Within rev-vdW-DF2//r²SCAN+rVV10, the etch step (*Si)3SiCl + Cl2(g) → (*Si)2SiCl2 + *SiCl (Cl2 breaking the Si-Si back bond) on Si(111), with one Cl on each top Si atom (1.15 nm² cell) (remark: not checked against measurements) is found to have a pre-reaction adsorption energy, negative for a bound state of -0.15 eV. The ligand transfer F* + SiCl4 → Cl* + SiFCl3, which hands Cl to a top Si atom (originally bonded to 3 O and 1 F) on amorphous SiO2 with 4.1 F/nm² (surface area of 1.45 nm² per cell) was studied in HSE06-D3(BJ)//r²SCAN+rVV10 (remark: not checked against measurements; one patch of a glass that a learned potential made), where its pre-reaction adsorption energy, negative for a bound state equals -0.66 eV, its energy of reaction between the separated reactants and the separated products equals 0.03 eV, its energy of the adsorbed products relative to the separated reactants, before desorption equals -0.17 eV and its reaction energy of the product desorption step equals 0.20 eV.